Computed values

With LAK on r2SCAN geometries, we obtain for an In atom (neighbours O at 2.16, 2.16, 2.24 and 2.32 Å; nearest metal Zn at 3.29 Å; 1.96 Å from the defect) with the most spin in its sphere at an O vacancy (charge +1; the missing O was bonded to 1 In, 1 Ga and 1 Zn; nearest metals In at 2.0 Å, Zn at 2.0 Å, Ga at 2.6 Å, Ga at 3.2 Å and In at 3.8 Å) in amorphous phase of InGaZnO₄ (3 K/ps quench) (remark: a learned potential made the glass; it may ionize in a larger cell; this form is never the stable one in HSE06) an integrated s spin density within the atom's PAW sphere of 0.180 electrons, a p-electron spin moment of the atom within its PAW sphere of 0.082 electrons and a net spin of d character in the atom's projector augmented-wave sphere of -0.003 electrons.